According to RPBE on r2SCAN geometries, Al solute in cubic intermetallic RuTi (space group Pm-3m) (rich limits set by the pure elements or spontaneous vacancies, ignoring other compounds) (remark: the same calculation in r2SCAN missed its lab check; this route is in doubt) has an activation energy for Ru-vacancy-mediated diffusion at equilibrium under Ru-rich conditions, referenced to the most stable site of 9.22 eV, an activation energy for Ti-vacancy-mediated diffusion at equilibrium under Ru-rich conditions, referenced to the most stable site of 4.56 eV, an activation energy for Ru-vacancy-mediated diffusion at equilibrium under Ti-rich conditions, referenced to the most stable site of 4.96 eV and an activation energy for Ti-vacancy-mediated diffusion at equilibrium under Ti-rich conditions, referenced to the most stable site of 6.23 eV.
At the optB86b-vdW on r2SCAN geometries level, Mg solute in cubic ruthenium monoaluminide (RuAl) (space group Pm-3m) (rich limits set by the pure elements or spontaneous vacancies, ignoring other compounds) (remark: the same calculation in r2SCAN missed its lab check; this route is in doubt) shows an activation energy for Ru-vacancy-mediated diffusion at equilibrium under Ru-rich conditions, referenced to the most stable site of 4.00 eV, an activation energy for Al-vacancy-mediated diffusion at equilibrium under Ru-rich conditions, referenced to the most stable site of 5.40 eV, an activation energy for Ru-vacancy-mediated diffusion at equilibrium under Al-rich conditions, referenced to the most stable site of 2.46 eV and an activation energy for Al-vacancy-mediated diffusion at equilibrium under Al-rich conditions, referenced to the most stable site of 8.90 eV.